DFT results

We ran DD-PBE0 on HSE06 geometries on substitutional lutetium on the hafnium site complexed with an oxygen-site vacancy in monoclinic HfO2 (charge 0, spin 1/2, on the O site with 3 Hf at a mean 2.08 Å, about C1 symmetry, nucleus: O with 3 Hf at 2.10 to 2.26 Å and 1 Lu at 2.27 Å, 4.48 Å from the atom with the most spin) and found that its isotropic ¹⁷O hyperfine coupling a is -10.4 MHz, its axial ¹⁷O hyperfine coupling b (A∥ = a + 2b) is -3.76 MHz, its quadrupole coupling eQVzz/h of ¹⁷O is 1.51 MHz and its net spin on the atom (in its Voronoi cell) is 0.050 electrons. When substitutional platinum on the aluminum site in α-Al2O3 (charge -1, spin 1, about C3 symmetry, nucleus: O with 3 Al at 1.79 to 1.92 Å and 1 Pt at 2.09 Å, 2.09 Å from the atom with the most spin, mean of 3 alike) is calculated with PBEsol on HSE06 geometries, the isotropic ¹⁷O hyperfine coupling a is -30.2 MHz, the axial ¹⁷O hyperfine coupling b (A∥ = a + 2b) is -8.94 MHz, the quadrupole coupling eQVzz/h of ¹⁷O is 2.38 MHz and the net spin on the atom (in its Voronoi cell) is 0.107 electrons.